Simulation summary

When Mn migration by the interstitial mechanism in Hf in P63/mmc is calculated with DFT (r2SCAN), the magnetic moment of Mn (at the transition state) is 0 μB, the relaxation volume (at the transition state) is 13.6 Å³ and the shortest Mn-Hf distance (at the transition state) is 2.18 Å. We ran DFT (r2SCAN) on the substitutional-interstitial Mn-N pair (Mn on the Ru site) in ruthenium in P63/mmc, hexagonal (96-site supercell, 4.26 Å apart, sharing 1 host neighbour, N beside 6 Ru) (remark: the functionals find different magnetic states) and found that its magnetic moment of Mn is 3.12 μB and its magnetic moment of N is 0.00 μB.